Simulation summary

| Formula | Symmetry | System | Functional | Remark | Result |
|---|---|---|---|---|---|
| tetragonal CaIn6Ga | P4/mmm | - | HISS | - | near-Fermi-level density of states (DOS, window half-width ≈ 0.4 eV) 0.369 states/eV per atom |
| Ca2Pt4Zn3Ga | P-4m2 | neutral Pt vacancy (site 1 of 3), 30-atom cell | N12 | - | near-Fermi-level density of states (DOS, window half-width ≈ 0.4 eV) 0.353 states/eV per atom |
| monoclinic BaGaP2O8 | C2/m | - | r2SCAN+D4 | doubtful: the average over energy may be far from the value at the Fermi level itself, and can even change the other way | near-Fermi-level density of states (DOS, window half-width ≈ 0.4 eV) 0.685 states/eV per atom |
| cubic Mo3Ir | Pm-3n | - | r2SCAN+SOC | - | near-Fermi-level density of states (DOS, window half-width ≈ 0.4 eV) 1.049 states/eV per atom |
| triclinic Ti5Ni4P4 | P-1 | substitutional Pt impurity at the Ni site, site fraction 1/8 | HSE06 | - | near-Fermi-level density of states (DOS, window half-width ≈ 0.4 eV) 0.450 states/eV per atom |
| tetragonal SrMg6Ge2 | P4/mmm | substitutional Zn impurity at the Ge site, site fraction 1/8 | HSE03 | - | near-Fermi-level density of states (DOS, window half-width ≈ 0.4 eV) 0.300 states/eV per atom |
| RuIr6Ga | P4/mmm | - | HSE06 | - | near-Fermi-level density of states (DOS, window half-width ≈ 0.4 eV) 0.438 states/eV per atom |
| tetragonal CaLaBi6 | P4/mmm | substitutional Si impurity at the Bi site (next to 8 Bi and 4 Ca), site fraction 1/24 | TM | - | near-Fermi-level density of states (DOS, window half-width ≈ 0.4 eV) 0.572 states/eV per atom |
| AgSbTe2 | P-3m1 | neutral Ag-on-Sb antisite (site 2 of 2), 36-atom cell | HSE12s | - | near-Fermi-level density of states (DOS, window half-width ≈ 0.4 eV) 0.363 states/eV per atom |
| monoclinic TiMo11 | C2/m | - | HSE06 | - | near-Fermi-level density of states (DOS, window half-width ≈ 0.4 eV) 0.430 states/eV per atom |
| rhombohedral Hf8C5N3 | R-3m | neutral Hf-site vacancy (next to 3 C and 3 N), periodic cell with 32 atoms | PBEsol | - | near-Fermi-level density of states (DOS, window half-width ≈ 0.4 eV) 0.141 states/eV per atom |
| tetragonal LaRu2Sb2 | P4/nmm | - | rMS-RPBEl | - | near-Fermi-level density of states (DOS, window half-width ≈ 0.4 eV) 0.628 states/eV per atom |
| monoclinic Ti4GaGe7 | C2 | - | r2SCAN+SOC | - | near-Fermi-level density of states (DOS, window half-width ≈ 0.4 eV) 0.273 states/eV per atom |
| cubic titanium trialuminide | - | substitutional Ir impurity at the Al site, site fraction 1/24 | rMS-RPBEl | - | near-Fermi-level density of states (DOS, window half-width ≈ 0.4 eV) 0.452 states/eV per atom |
| tetragonal TiAu2Sn | P4/mmm | neutral Ti-on-Au antisite, periodic cell with 32 atoms | HSE06 | - | near-Fermi-level density of states (DOS, window half-width ≈ 0.4 eV) 0.510 states/eV per atom |
| monoclinic Mg2RuCoSb2 | C2/c | neutral Ru-on-Sb antisite, periodic cell with 24 atoms | PBEsol | - | near-Fermi-level density of states (DOS, window half-width ≈ 0.4 eV) 0.659 states/eV per atom; spin polarization near EF -1.73 %; total spin magnetic moment of the cell 3.15 μ_B; maximum site-projected spin moment 0.822 μ_B |
| tetragonal NbPd12Sn3 | P4/mmm | neutral Sn-on-Pd antisite (site 2 of 5), periodic cell with 32 atoms | rSCAN | - | near-Fermi-level density of states (DOS, window half-width ≈ 0.4 eV) 0.462 states/eV per atom |
| epsilon-Fe2N-type ditungsten carbide | - | substitutional Mo impurity at the W site, site fraction 1/18 | r2SCAN+rVV10 | - | near-Fermi-level density of states (DOS, window half-width ≈ 0.4 eV) 0.527 states/eV per atom |
| tetragonal ZrPtPd2 | P4/mmm | substitutional Na impurity at the Zr site, site fraction 1/8 | HSE06 | doubtful: the average over energy may be far from the value at the Fermi level itself, and can even change the other way | near-Fermi-level density of states (DOS, window half-width ≈ 0.4 eV) 0.216 states/eV per atom |
| orthorhombic Ag14GaSn | Amm2 | - | r2SCAN+D3(BJ)-ATM | - | near-Fermi-level density of states (DOS, window half-width ≈ 0.4 eV) 0.269 states/eV per atom |
| tetragonal Nb3Ru7Ir2 | P-4m2 | - | r²SCAN | - | near-Fermi-level density of states (DOS, window half-width ≈ 0.4 eV) 0.936 states/eV per atom |
| orthorhombic La2AgSi3 | Fmmm | neutral Ag-on-Si antisite (site 2 of 2), periodic cell with 24 atoms | optB88-vdW | - | near-Fermi-level density of states (DOS, window half-width ≈ 0.4 eV) 0.507 states/eV per atom |
| tetragonal Ti3VFe4 | P4/mmm | substitutional Co impurity at the Fe site (8-fold site), site fraction 1/16 | PBEsol | - | near-Fermi-level density of states (DOS, window half-width ≈ 0.4 eV) 0.857 states/eV per atom; spin polarization near EF 25.94 %; total spin magnetic moment of the cell 3.361 μ_B; maximum site-projected spin moment 0.660 μ_B |
| Ag2Cu7Al3 | Imm2 | neutral Cu vacancy (site 2 of 4), 36-atom cell | HSEsol | - | near-Fermi-level density of states (DOS, window half-width ≈ 0.4 eV) 0.221 states/eV per atom |
| Hf7Nb12Mo2W7C21 | R3 | far pair | rMS-RPBEl | - | near-Fermi-level density of states (DOS, window half-width ≈ 0.4 eV) 0.315 states/eV per atom |
| rhombohedral MgGd3O | R-3m | substitutional Mn impurity at the Mg site, site fraction 1/6 | PBEsol | - | near-Fermi-level density of states (DOS, window half-width ≈ 0.4 eV) 1.218 states/eV per atom; spin polarization near EF -1.68 %; total spin magnetic moment of the cell 3.569 μ_B; maximum site-projected spin moment 6.973 μ_B |
| orthorhombic Ca2In8Sn | Cmmm | substitutional Hf impurity at the Ca site, site fraction 1/6 | HSE06 | - | near-Fermi-level density of states (DOS, window half-width ≈ 0.4 eV) 0.432 states/eV per atom |
| NiAs-type aluminum phosphide | P63/mmc | - | LDA | - | near-Fermi-level density of states (DOS, window half-width ≈ 0.4 eV) 0.191 states/eV per atom |
| tetragonal Sc5RhAg4 | P4/mmm | substitutional Hf impurity at the Sc site (next to 8 Ag), site fraction 1/20 | r²SCAN | - | near-Fermi-level density of states (DOS, window half-width ≈ 0.4 eV) 0.784 states/eV per atom |
| Ta11CdSe24 | P31m | - | r2SCAN+D3(BJ) | - | near-Fermi-level density of states (DOS, window half-width ≈ 0.4 eV) 0.570 states/eV per atom |
| monoclinic Hf2ZrTiO2 | C2/m | - | vdW-DF3-opt2 | - | near-Fermi-level density of states (DOS, window half-width ≈ 0.4 eV) 0.342 states/eV per atom |
| orthorhombic TaRuP | Pnma | neutral Ru-on-Ta antisite, periodic cell with 24 atoms | r2SCAN+SOC | - | near-Fermi-level density of states (DOS, window half-width ≈ 0.4 eV) 0.357 states/eV per atom |